Task: estimate the WC result for Si incorporated on the As sublattice (next to 4 Al) in Al3GaAs2Sb2 (R3m) (1 out of 8).
Answer: computed gap between filled and empty levels 0.000 eV

Task: estimate the HSE06+D3(BJ) result for In3Ga21Te10Br2S12 (P31m) (middle pair).
Answer: computed gap between filled and empty levels 0.067 eV

Q: What does r2SCAN+rVV10 give for Ge incorporated on the Bi sublattice in BiCuBa (P63/mmc) (1 out of 8)?
A: The computed gap between filled and empty levels is 0.000 eV.

Task: estimate the HSE06 hybrid DFT result for Te incorporated on the Zn sublattice in ilmenite-type zinc metagermanate (1 out of 8).
Answer: computed gap between filled and empty levels 1.506 eV

Q: What does mBEEF give for a neutral Sn-on-S antisite defect (next to 1 Pt and 2 Sn) in PtSnS2Te2 (Pm) (supercell of 24 atoms)?
A: The computed gap between filled and empty levels is 0.000 eV.

Q: What does rVV10 give for PdPtTe2Se2 (Pc)?
A: The computed gap between filled and empty levels is 0.000 eV.

Q: What does HSE06 hybrid DFT give for a neutral Cl vacancy (site 3 of 3) in CuFeCl3Br (P1) (24-atom cell)?
A: The computed gap between filled and empty levels is 1.395 eV, the net spin moment of the cell is 1 μB and the largest spin moment on one atom is 3.963 μB.

Task: estimate the DFT (PBEsol) result for a neutral Ge vacancy (site 4 of 8) in NiPtTi2Ge2 (Pm) (supercell of 48 atoms).
Answer: computed gap between filled and empty levels 0.075 eV

Task: estimate the rVV10 result for Ti incorporated on the Sn sublattice in SnHfS4 (C2/m) (1 out of 6).
Answer: computed gap between filled and empty levels 0.083 eV

Q: What does DFT (PBEsol) give for Ir4SnP11 (P1) (far pair)?
A: The computed gap between filled and empty levels is 0.000 eV.

Task: estimate the HSE06 hybrid DFT result for a neutral As interstitial in In2Ga5PAs6 (R3m) (42-atom cell).
Answer: computed gap between filled and empty levels 0.000 eV

Q: What does HSE06 hybrid DFT give for Co substituting for Sc in ScAlO3 perovskite (Pnma) (1 in 8)?
A: The computed gap between filled and empty levels is 2.780 eV, the net spin moment of the cell is 4 μB and the largest spin moment on one atom is 3.090 μB.

Q: What does HSE06 hybrid DFT give for Sb incorporated on the Se sublattice (8-fold site) in zirconium diselenide (ZrSe2) (P4/nmm) (1 out of 16)?
A: The computed gap between filled and empty levels is 0.000 eV.

Task: estimate the DFT (PBEsol) result for a neutral In vacancy (site 2 of 4) in In2PAs (Cc) (supercell of 32 atoms).
Answer: computed gap between filled and empty levels 0.000 eV

Task: estimate the r2SCAN meta-GGA result for a neutral Ba vacancy (next to 5 F and 4 O) in CrBa2O3F (P4/nmm) (supercell of 28 atoms).
Answer: computed gap between filled and empty levels 0.000 eV

Q: What does HSE06 hybrid DFT give for a neutral As vacancy (site 4 of 5) in Al3GaInAs5 (Cm) (supercell of 30 atoms)?
A: The computed gap between filled and empty levels is 0.000 eV.

Q: What does DD-RSH-CAM give for Re incorporated on the In sublattice in orthorhombic lanthanum indate (25% Re substitution)?
A: The computed gap between filled and empty levels is 2.253 eV, the net spin moment of the cell is 2 μB and the largest spin moment on one atom is 1.279 μB.

Q: What does DFT (PBEsol) give for a neutral Mn interstitial in RbMnO6I (P312) (27-atom cell) (remark: doubtful: the moment doesn't fit the electron count, so bands are partly filled on this k-mesh)?
A: The computed gap between filled and empty levels is 0.000 eV.

Task: estimate the r2SCAN+D3(BJ) result for a neutral Ca vacancy in Ca3GeN3 (R-3) (supercell of 28 atoms).
Answer: computed gap between filled and empty levels 0.487 eV

Q: What does DFT (PBEsol) give for Ni substituting for Cu in CuBS2 (I-42d) (1 in 8)?
A: The computed gap between filled and empty levels is 0.163 eV.

Task: estimate the HSE06 hybrid DFT result for a neutral Cs vacancy (18-fold site) in Cs2Ga3 (Fmmm) (30-atom cell).
Answer: computed gap between filled and empty levels 0.000 eV

Task: estimate the HSE06 hybrid DFT result for a neutral Al vacancy (site 2 of 4) in ScAl2N3 (P3m1) (48-atom cell).
Answer: computed gap between filled and empty levels 1.562 eV, net spin moment of the cell 3.003 μB and largest spin moment on one atom 0.554 μB

Task: estimate the DFT (PBEsol) result for S incorporated on the Sb sublattice (site 6 of 7) in Al6In2AsSb7 (P3m1) (1 out of 28) (remark: doubtful: the moment doesn't fit the electron count, so bands are partly filled on this k-mesh).
Answer: computed gap between filled and empty levels 0.000 eV

Q: What does rVV10 give for rhombohedral bismuth selenide (R-3m)?
A: The computed gap between filled and empty levels is 0.139 eV.